DFT results

Cr₂PdTe₆ in P-31m, no. 162 by r²SCAN+rVV10 → net magnetic moment 0.00 μB/atom
TaPCl₁₀ in P-1, no. 2 by r²SCAN+rVV10 → nearest neighbours (P–Cl) 1.94 Å, nearest neighbours (Ta–Cl) 2.35 Å
LaNi2AsN in Cmcm by DFT-r2SCAN → states at the Fermi level per eV per atom of its element (La 5d) 0.20, states at the Fermi level per eV per atom of its element (La 4f) 0.13, states at the Fermi level per eV per atom of its element (Ni 3d) 0.97, states at the Fermi level per eV per atom of its element (As 4s) 0.037, states at the Fermi level per eV per atom of its element (As 4p) 0.49, states at the Fermi level per eV per atom of its element (N 2p) 0.54
Cu₃YPb₂Sr₂O₈ in Pmna, no. 53 by r²SCAN+U → net magnetic moment 0.00 μB/atom
TlPdPaSe3 in Cmcm by DFT-HSE06 → calculated band gap 1.29 eV
PdSi₆₄ in R-3m, no. 166 by DFT-HSE06 → calculated band gap with spin-orbit coupling 0.92 eV
PdCu₂KBr₈ in P-1, no. 2 by r²SCAN+U+rVV10 → formation energy -0.59 eV/atom
BaCd2O3 in Pmmn by DFT-r2SCAN → hole mass (along a) 0.49 m_e, hole mass (along c) 6.6 m_e, hole mass (along b) 6.8 m_e
VZnP₂O₇ in P-1, no. 2 by r²SCAN+U → mean Bader basin volume (Zn) 9.8 Å³, mean Bader basin volume (V) 10.6 Å³, mean Bader basin volume (P) 2.7 Å³, mean Bader basin volume (O) 13.7 Å³
B2 MgSc in Pm-3m, no. 221 by DFT-r2SCAN → formation energy -0.04 eV/atom
TlRbCs₂F₆ in Fm-3m, no. 225 by DFT-r2SCAN → electrons per atom (filled shells, Cs 5p) 5.9, band centre from the valence band top (filled shells, Cs 5p) -5.27 eV, electrons per atom (filled shells, Rb 4p) 5.9, band centre from the valence band top (filled shells, Rb 4p) -6.88 eV, electrons per atom (filled shells, Tl 6s) 0.6, band centre from the valence band top (filled shells, Tl 6s) -4.17 eV
Ba2VO2F5 in P-1 by r²SCAN+SOC → valence spin splitting 0.00 meV, valence spin splitting coefficient α 0.00 eV Å, conduction spin splitting 0.00 meV, conduction spin splitting coefficient α 0.00 eV Å